Computed values

At the ωB97X-D3(BJ) level, the MoI<sub>4</sub>···(CH<sub>3</sub>)<sub>3</sub>CNH<sub>2</sub> reactant complex on the gas-phase protonolysis pathway to Mo((CH<sub>3</sub>)<sub>3</sub>CNH)I3 + HI (total spin 1) shows an entropy minus the summed entropies of the isolated reactants, all at 1 bar and 298 K of -167.7 J/(mol K), an overall charge on the first reactant's atoms by Hirshfeld (stockholder) partitioning of -0.16 e and a net unpaired spin population on the atoms from the first reactant of 1.96.
At the ωB97X-D3(BJ) level, the reactant complex of the gas-phase ligand exchange Ni(Me-amd)2 + BH3 → NiH(Me-amd) + BH2N(C(CH3)(NCH3))(CH3) (singlet; Me-amd: N,N'-dimethylacetamidinate) (remark: spin-contaminated) shows an entropy minus the summed entropies of the isolated reactants, all at 1 bar and 298 K of -160.7 J/(mol K) and an overall charge on the first reactant's atoms by Hirshfeld (stockholder) partitioning of 0.43 e.
According to ωB97X-D3(BJ), the reactant complex of the gas-phase ligand exchange Ir(hfac)(CO)2 + AlCl3 → IrCl(CO)2 + Al(hfac)Cl2 (singlet; hfac: hexafluoroacetylacetonate) has an entropy minus the summed entropies of the isolated reactants, all at 1 bar and 298 K of -176.7 J/(mol K) and an overall charge on the first reactant's atoms by Hirshfeld (stockholder) partitioning of 0.30 e.
According to ωB97X-D3(BJ), the reactant complex of the gas-phase oxidative addition Cu(acac) + SiH2Cl2 → CuH(SiHCl2)(acac) (singlet; acac: acetylacetonate) has an entropy minus the summed entropies of the isolated reactants, all at 1 bar and 298 K of -170.5 J/(mol K), a r_Cu–Cl (extra reactant–reactant bond) of 2.23 angstrom, a Mayer bond order of the additional Cu–Cl bond between the two reactants of 0.54, a r_O–Si (extra reactant–reactant bond) of 1.95 angstrom, a Mayer bond order of the additional O–Si bond between the two reactants of 0.49 and an overall charge on the first reactant's atoms by Hirshfeld (stockholder) partitioning of 0.18 e.
According to ωB97X-D3(BJ), the pre-reactive complex for gas-phase ligand exchange between Ta(C<sub>2</sub>H<sub>5</sub>)(CH<sub>3</sub>)<sub>3</sub>Cl and Zn(C<sub>2</sub>H<sub>5</sub>)<sub>2</sub> to form Ta(C<sub>2</sub>H<sub>5</sub>)<sub>2</sub>(CH<sub>3</sub>)<sub>3</sub> and Zn(C<sub>2</sub>H<sub>5</sub>)Cl (singlet spin state) has an entropy minus the summed entropies of the isolated reactants, all at 1 bar and 298 K of -198.5 J/(mol K) and an overall charge on the first reactant's atoms by Hirshfeld (stockholder) partitioning of 0.10 e.
According to ωB97X-D3(BJ), the reactant complex of the gas-phase abstraction Ru(CH2CHCH2)2(cod) + OH → Ru(cyclo[CH2CH2CHCHCH2CHCHCH])(CH2CHCH2)2 + H2O (doublet; cod: 1,5-cyclooctadiene) has an entropy minus the summed entropies of the isolated reactants, all at 1 bar and 298 K of -99.1 J/(mol K), an overall charge on the first reactant's atoms by Hirshfeld (stockholder) partitioning of -0.02 e and a net unpaired spin population on the atoms from the first reactant of 0.03.
According to ωB97X-D3(BJ), the gas-phase adduct of WO(NH<sub>2</sub>)<sub>2</sub>Cl<sub>2</sub> with NH<sub>3</sub> preceding protonolysis to WO(NH<sub>2</sub>)<sub>3</sub>Cl and HCl (singlet spin state) has an entropy minus the summed entropies of the isolated reactants, all at 1 bar and 298 K of -139.4 J/(mol K) and an overall charge on the first reactant's atoms by Hirshfeld (stockholder) partitioning of -0.26 e.
At the ωB97X-D3(BJ) level, the exit-channel complex of the gas-phase MoI<sub>4</sub> + Zn(C<sub>2</sub>H<sub>5</sub>)<sub>2</sub> → Mo(C<sub>2</sub>H<sub>5</sub>)I<sub>3</sub> + Zn(C<sub>2</sub>H<sub>5</sub>)I ligand exchange (total spin 1) shows an entropy minus the summed entropies of the isolated reactants, all at 1 bar and 298 K of -183.4 J/(mol K), a r_Mo–C (extra reactant–reactant bond) of 2.47 angstrom, a Mayer bond order of the additional Mo–C bond between the two reactants of 0.26, a r_Mo–H (extra reactant–reactant bond) of 2.05 angstrom, a Mayer bond order of the additional Mo–H bond between the two reactants of 0.21 and a d(I–Zn) of the shorter extra bond linking the two reactants of 2.75 angstrom.
At the ωB97X-D3(BJ) level, the reactant complex of the gas-phase protolysis NiCl2 + CH3C(O)OH → Ni(CH3C(O)O)Cl + HCl (triplet) shows an entropy minus the summed entropies of the isolated reactants, all at 1 bar and 298 K of -135.0 J/(mol K), an overall charge on the first reactant's atoms by Hirshfeld (stockholder) partitioning of -0.17 e and a net unpaired spin population on the atoms from the first reactant of 1.94.
According to ωB97X-D3(BJ), the reactant complex of the gas-phase abstraction Si(CH3)3(N(CH3)2) + Br → Si(CH2)(CH3)2(N(CH3)2) + HBr (total electron spin 1/2) has an entropy minus the summed entropies of the isolated reactants, all at 1 bar and 298 K of -126.8 J/(mol K), a r_N–Br (extra reactant–reactant bond) of 2.52 angstrom, a Mayer bond order of the additional N–Br bond between the two reactants of 0.41, an overall charge on the first reactant's atoms by Hirshfeld (stockholder) partitioning of 0.24 e and a net unpaired spin population on the atoms from the first reactant of 0.42.
According to ωB97X-D3(BJ), the exit-channel complex of the gas-phase SiH<sub>3</sub>N(CH<sub>3</sub>)<sub>2</sub> + BBr<sub>3</sub> → SiH<sub>2</sub>BrN(CH<sub>3</sub>)<sub>2</sub> + BHBr<sub>2</sub> ligand exchange (singlet spin state) has an entropy minus the summed entropies of the isolated reactants, all at 1 bar and 298 K of -196.6 J/(mol K), a r_N–B (extra reactant–reactant bond) of 1.62 angstrom, a Mayer bond order of the additional N–B bond between the two reactants of 0.80, a r_Si–Br (extra reactant–reactant bond) of 3.05 angstrom, a Mayer bond order of the additional Si–Br bond between the two reactants of 0.16 and an overall charge on the first reactant's atoms by Hirshfeld (stockholder) partitioning of 0.34 e.
At the ωB97X-D3(BJ) level, an intermediate of the gas-phase ligand exchange Zr(N(CH3)2)4 + AlH3 → ZrH(N(CH3)2)3 + AlH2(N(CH3)2) (singlet, with both the old and the new bonds) shows an entropy minus the summed entropies of the isolated reactants, all at 1 bar and 298 K of -173.7 J/(mol K), a r_Zr–Al (extra reactant–reactant bond) of 3.01 angstrom, a Mayer bond order of the additional Zr–Al bond between the two reactants of 0.22 and an overall charge on the first reactant's atoms by Hirshfeld (stockholder) partitioning of 0.18 e.
At the ωB97X-D3(BJ) level, the pre-reaction complex of the gas-phase oxidative addition Ru(PF<sub>3</sub>)<sub>4</sub> + CH<sub>4</sub> → RuH(CH<sub>3</sub>)(PF<sub>3</sub>)<sub>4</sub> (singlet spin state) shows an entropy minus the summed entropies of the isolated reactants, all at 1 bar and 298 K of -129.9 J/(mol K) and an overall charge on the first reactant's atoms by Hirshfeld (stockholder) partitioning of -0.06 e.
At the ωB97X-D3(BJ) level, the post-reaction complex of the gas-phase protolysis Rh(CH<sub>2</sub>CHCH<sub>2</sub>)<sub>3</sub> + CH<sub>3</sub>CH<sub>2</sub>OH → Rh(CH<sub>2</sub>CHCH<sub>2</sub>)<sub>2</sub>(CH<sub>3</sub>CH<sub>2</sub>O) + CH<sub>3</sub>CHCH<sub>2</sub> (singlet spin state) shows an entropy minus the summed entropies of the isolated reactants, all at 1 bar and 298 K of -181.8 J/(mol K) and an overall charge on the first reactant's atoms by Hirshfeld (stockholder) partitioning of 0.31 e.
According to ωB97X-D3(BJ), the gas-phase adduct of PtF<sub>6</sub> with HBr preceding protonolysis to PtBrF<sub>5</sub> and HF (total spin 1) has an entropy minus the summed entropies of the isolated reactants, all at 1 bar and 298 K of -96.5 J/(mol K), a r_F–Br (extra reactant–reactant bond) of 2.25 angstrom, a Mayer bond order of the additional F–Br bond between the two reactants of 0.42, an overall charge on the first reactant's atoms by Hirshfeld (stockholder) partitioning of -0.50 e and a net unpaired spin population on the atoms from the first reactant of 1.36.
According to ωB97X-D3(BJ), the product complex of the gas-phase silylation ScCp2Cl + SiH4 → Sc(SiH3)CpCl + CpH (singlet spin state) has an entropy minus the summed entropies of the isolated reactants, all at 1 bar and 298 K of -136.0 J/(mol K) and an overall charge on the first reactant's atoms by Hirshfeld (stockholder) partitioning of 0.21 e.
At the ωB97X-D3(BJ) level, an intermediate complex in the ligand exchange Nb(CH3O)5 + AlCl3 → Nb(CH3O)4Cl + Al(CH3O)Cl2 in the gas phase (singlet, with both the old and the new bonds) shows an entropy minus the summed entropies of the isolated reactants, all at 1 bar and 298 K of -195.1 J/(mol K) and an overall charge on the first reactant's atoms by Hirshfeld (stockholder) partitioning of 0.21 e.
At the ωB97X-D3(BJ) level, the reactant complex of the gas-phase abstraction Ru(CH2CHCHCH2)(PhEt) + O → Ru(cyclo[C(CH2CH2)CHCHCHCHCH])(CH2CHCHCH2) + OH (triplet; PhEt: ethylbenzene) shows an entropy minus the summed entropies of the isolated reactants, all at 1 bar and 298 K of -92.6 J/(mol K), a r_Ru–O (extra reactant–reactant bond) of 1.72 angstrom, a Mayer bond order of the additional Ru–O bond between the two reactants of 1.62, an overall charge on the first reactant's atoms by Hirshfeld (stockholder) partitioning of 0.41 e and a net unpaired spin population on the atoms from the first reactant of 1.48.
According to ωB97X-D3(BJ), the reactant complex of the gas-phase protolysis InF3 + CH3CH(CH3)OH → In(CH3CH(CH3)O)F2 + HF (singlet) has an entropy minus the summed entropies of the isolated reactants, all at 1 bar and 298 K of -155.9 J/(mol K) and an overall charge on the first reactant's atoms by Hirshfeld (stockholder) partitioning of -0.30 e.
At the ωB97X-D3(BJ) level, the reactant complex of the gas-phase oxidative addition Ru(chd)(CO)2 + HBr → RuH(chd)Br(CO)2 (singlet; chd: 1,3-cyclohexadiene) shows an entropy minus the summed entropies of the isolated reactants, all at 1 bar and 298 K of -136.1 J/(mol K) and an overall charge on the first reactant's atoms by Hirshfeld (stockholder) partitioning of -0.17 e.
At the ωB97X-D3(BJ) (ωB97X-V for some structures) level, the reactant complex of the gas-phase protolysis ReCl5 + CH3OH → Re(CH3O)Cl4 + HCl (triplet) shows an entropy minus the summed entropies of the isolated reactants, all at 1 bar and 298 K of -147.9 J/(mol K).
At the ωB97X-D3(BJ) level, the reactant complex of the gas-phase ligand exchange SiH3N(CH3)2 + In(CH3)3 → SiH2(CH3)(N(CH3)2) + InH(CH3)2 (singlet spin state) shows an entropy minus the summed entropies of the isolated reactants, all at 1 bar and 298 K of -191.2 J/(mol K), a r_N–In (extra reactant–reactant bond) of 2.42 angstrom, a Mayer bond order of the additional N–In bond between the two reactants of 0.19 and an overall charge on the first reactant's atoms by Hirshfeld (stockholder) partitioning of 0.22 e.
At the ωB97X-D3(BJ) level, the reactant complex of the gas-phase insertion InCl3 + SiHCl → In(SiHCl2)Cl2 (singlet) shows an entropy minus the summed entropies of the isolated reactants, all at 1 bar and 298 K of -162.1 J/(mol K), a r_In–Cl (extra reactant–reactant bond) of 2.47 angstrom, a Mayer bond order of the additional In–Cl bond between the two reactants of 0.54 and an overall charge on the first reactant's atoms by Hirshfeld (stockholder) partitioning of 0.01 e.
At the ωB97X-D3(BJ) level, the reactant complex of the gas-phase abstraction Rh(C2H4)2(acac) + O → Rh(CH3C(O)CHC(CH2)O)(C2H4)2 + OH (triplet; acac: acetylacetonate) shows an entropy minus the summed entropies of the isolated reactants, all at 1 bar and 298 K of -113.3 J/(mol K), a r_Rh–O (extra reactant–reactant bond) of 2.05 angstrom, a Mayer bond order of the additional Rh–O bond between the two reactants of 0.84, an overall charge on the first reactant's atoms by Hirshfeld (stockholder) partitioning of 0.32 e and a net unpaired spin population on the atoms from the first reactant of 0.77.
According to ωB97X-D3(BJ), a gas-phase intermediate on the protolysis route from PtF<sub>6</sub> + CH<sub>3</sub>CH<sub>2</sub>OH to Pt(CH<sub>3</sub>CH<sub>2</sub>O)F<sub>5</sub> + HF (triplet, whose only reacting bonds are the old Pt-F and the new H-F) has an entropy minus the summed entropies of the isolated reactants, all at 1 bar and 298 K of -97.0 J/(mol K), an overall charge on the first reactant's atoms by Hirshfeld (stockholder) partitioning of -0.25 e and a net unpaired spin population on the atoms from the first reactant of 1.00.
According to ωB97X-D3(BJ), the product complex of the gas-phase ligand exchange Ti(N(CH3)2)4 + Al(CH3)2Cl → Ti(N(CH3)2)3Cl + Al(N(CH3)2)(CH3)2 (singlet spin state) has an entropy minus the summed entropies of the isolated reactants, all at 1 bar and 298 K of -243.5 J/(mol K), a r_N–Al (extra reactant–reactant bond) of 1.94 angstrom, a Mayer bond order of the additional N–Al bond between the two reactants of 0.58 and an overall charge on the first reactant's atoms by Hirshfeld (stockholder) partitioning of 0.30 e.
At the ωB97X-D3(BJ) level, the product complex of the gas-phase ligand exchange Pt(acac)2 + AlI3 → Pt(acac)I + Al(acac)I2 (singlet; acac: acetylacetonate) shows an entropy minus the summed entropies of the isolated reactants, all at 1 bar and 298 K of -170.6 J/(mol K), a r_Pt–I (extra reactant–reactant bond) of 2.56 angstrom, a Mayer bond order of the additional Pt–I bond between the two reactants of 0.62 and an overall charge on the first reactant's atoms by Hirshfeld (stockholder) partitioning of 0.05 e.
According to ωB97X-D3(BJ), the gas-phase adduct of Ti(CH<sub>3</sub>O)<sub>2</sub>I<sub>2</sub> with CH<sub>3</sub>OH preceding protonolysis to Ti(CH<sub>3</sub>O)<sub>3</sub>I and HI (singlet spin state) has an entropy minus the summed entropies of the isolated reactants, all at 1 bar and 298 K of -172.6 J/(mol K) and an overall charge on the first reactant's atoms by Hirshfeld (stockholder) partitioning of -0.20 e.
According to ωB97X-D3(BJ), an intermediate of the gas-phase ligand exchange Sc(Me-amd)Cp2 + BH3 → ScHCp2 + BH2N(C(CH3)(NCH3))(CH3) (singlet, with both the old and the new bonds; Me-amd: N,N'-dimethylacetamidinate) has an entropy minus the summed entropies of the isolated reactants, all at 1 bar and 298 K of -185.5 J/(mol K), a r_Sc–B (extra reactant–reactant bond) of 2.61 angstrom, a Mayer bond order of the additional Sc–B bond between the two reactants of 0.29 and an overall charge on the first reactant's atoms by Hirshfeld (stockholder) partitioning of 0.27 e.
At the ωB97X-D3(BJ) level, the reactant complex of the gas-phase oxidative addition RhCp + H2S → RhHCp(SH) (total spin 1) shows an entropy minus the summed entropies of the isolated reactants, all at 1 bar and 298 K of -118.8 J/(mol K), an overall charge on the first reactant's atoms by Hirshfeld (stockholder) partitioning of -0.13 e and a net unpaired spin population on the atoms from the first reactant of 1.92.
According to ωB97X-D3(BJ), the pre-reaction complex of the gas-phase oxidative addition Ru(CO)<sub>4</sub> + PH<sub>3</sub> → RuH(PH<sub>2</sub>)(CO)<sub>4</sub> (singlet spin state) has an entropy minus the summed entropies of the isolated reactants, all at 1 bar and 298 K of -153.1 J/(mol K) and an overall charge on the first reactant's atoms by Hirshfeld (stockholder) partitioning of -0.12 e.
According to ωB97X-D3(BJ), the reactant complex of the gas-phase abstraction Ni(tmeda)Cl2 + NH2 → Ni(CH3N(CH2)CH2CH2N(CH3)CH3)Cl2 + NH3 (doublet; tmeda: tetramethylethylenediamine) (remark: spin-contaminated) has an entropy minus the summed entropies of the isolated reactants, all at 1 bar and 298 K of -165.8 J/(mol K), a r_Ni–N (extra reactant–reactant bond) of 1.98 angstrom, a Mayer bond order of the additional Ni–N bond between the two reactants of 0.67, an overall charge on the first reactant's atoms by Hirshfeld (stockholder) partitioning of -0.02 e and a net unpaired spin population on the atoms from the first reactant of 1.59.